DFT results

Crystal	Space group	Case	Theory	Calculated VBM–CBM gap [eV]	experiment
ordered HfSe2I1.5Br0.5	No. 1	-	r2SCAN+D3(BJ)-ATM	1.56	-
B2PSb	No. 160	-	GLLB-SC	0.65	-
ordered Cd0.5Hg0.5Be2S3	No. 156	-	DFT (r2SCAN)	0.90	-
Mg3N2	No. 194	+2% biaxial strain in the (0001) plane	hybrid DFT (HSE06)	2.43	unstrained Mg3N2 (anti-bixbyite, Ia-3): band gap 2.8 eV
YGe3	No. 63	-	hybrid DFT (HSE06)	0.00	-
ordered GaP0.75As0.25	No. 166	on the lattice of In4P3As	HSE12s	0.00	GaP0.75As0.25 (alloy, F-43m): band gap 2.12 eV (300 K, indirect, single-crystal epitaxial film, optical measurement)
Ba2N2H	No. 15	+2% biaxial strain in the (001) plane	r2SCAN+SOC	0.00	-
Ti2SnAsTe2	No. 115	-	rVV10	0.00	-
Ba4BiTe2Br	No. 139	-	DFT (LDA)	0.51	-
XeF2	No. 139	at 6 GPa	HSE06+D3	3.90	-
AgPN2	I-42d	-	hybrid DFT (HSE06)	3.38	-
RbP3	I4/mcm	-	hybrid DFT (HSE06)	1.96	-